DFT results

When SiO2 (space group P41212) (α-cristobalite structure, in shear on (010) along [100], other stresses relaxed) is calculated with DFT (r2SCAN) (remark: on a k-mesh that may miss the band edges), the calculated E_gap (shear strain = 17.5%) is 6.19 eV, the calculated E_gap (shear strain = 21%) is 6.10 eV, the calculated E_gap (shear strain = 24.5%) is 6.00 eV, the calculated E_gap (shear strain = 28%) is 5.88 eV, the calculated E_gap (shear strain = 31.5%) is 5.73 eV and the calculated E_gap (shear strain = 35%) is 5.56 eV.
When TaKO3 (space group Pm-3m, no. 221) (cubic perovskite, uniaxial tensile stress along [111], all other stress components zero) is calculated with DFT (r2SCAN) (remark: run without spin, though a magnetic state lies lower at the highest stress; on a k-mesh that may miss the band edges; past the first instability in r2SCAN), the calculated band gap at 15% tensile strain is 1.86 eV, the calculated band gap at 17.5% tensile strain is 1.69 eV, the calculated band gap at 20% tensile strain is 1.51 eV, the calculated band gap at 22.5% tensile strain is 1.34 eV, the calculated band gap at 25% tensile strain is 1.16 eV and the calculated band gap at 27.5% tensile strain is 0.99 eV.
We ran DFT (r2SCAN) on GaSb (space group F-43m, no. 216) ((100) biaxial tension, equal in-plane strains, zero out-of-plane normal stress) (remark: on a k-mesh that may miss the band edges) and found that its calculated band gap at 10% biaxial strain is 0.00 eV, its calculated band gap at 12% biaxial strain is 0.00 eV, its calculated band gap at 14% biaxial strain is 0.00 eV, its calculated band gap at 16% biaxial strain is 0.00 eV, its calculated band gap at 18% biaxial strain is 0.00 eV and its calculated band gap at 20% biaxial strain is 0.00 eV.
We ran DFT (r2SCAN) on ScN (space group Fm-3m, no. 225) (sheared along [110] on (001), cell otherwise free to relax) (remark: past the first instability in r2SCAN; on a coarse k-mesh that may miss the band edges) and found that its energy gap E_g at the strain of maximum r2SCAN stress is 0.00 eV.
We ran DFT (r2SCAN) on cleavage along the (10-10) plane of InN (space group P63mc, no. 186) (wurtzite phase, interplanar distance 2.05 Å at the cut, each surface terminated by In and N) (remark: on a k-mesh that may miss the band edges) and found that its calculated band gap at a rigid opening of 1.4 Å is 0.00 eV, its calculated band gap at a rigid opening of 1.9 Å is 0.00 eV, its calculated band gap at a rigid opening of 2.6 Å is 0.00 eV and its calculated band gap at a rigid opening of 3.6 Å is 0.00 eV.
When InSb (space group F-43m) (in shear on (111) along [-1-12], other stresses relaxed) is calculated with HSE06 on r2SCAN geometries (remark: on a coarse k-mesh that may miss the band edges), the energy gap E_g at the strain of maximum r2SCAN stress is 0.00 eV.
We ran HSE06 on r2SCAN geometries on AlAs (space group F-43m) (in uniaxial strain normal to (110), lateral lattice held) (remark: on a coarse k-mesh that may miss the band edges) and found that its energy gap E_g at the strain of maximum r2SCAN stress is 0.67 eV.
When Al2MgO4 (space group Fd-3m, no. 227) (spinel structure, sheared along [11-2] on (111), with the other stress components free to relax) is calculated with DFT (r2SCAN) (remark: on a k-mesh that may miss the band edges; past the first instability in r2SCAN), the calculated E_gap (shear strain = 52.5%) is 4.32 eV.